{"compound": "InGaZnO4 quenched into the amorphous state at 270 K ps⁻¹", "system": "In atom (bonded to 5 O; 2.80 Å from the defect) at an O vacancy (charge +2; the missing O was bonded to 3 In and 1 Ga; nearest metals In at 2.0 Å, In at 2.2 Å, Ga at 2.8 Å, In at 2.8 Å and In at 3.5 Å)", "method": "r2SCAN meta-GGA", "remark": "not checked against measurements; a learned potential made the glass; the structure isn't a minimum in HSE06; includes a lasting rearrangement of the glass; without the cell's charged background, about 0.2 eV higher per unit of positive charge; with the core hole its sign may differ", "In 1s binding energy shift without final-state effects, relative to the In average in the defect-free film [eV]": 0.66, "In 1s binding energy shift without final-state effects, relative to the same atom in the absence of the defect [eV]": 0.18}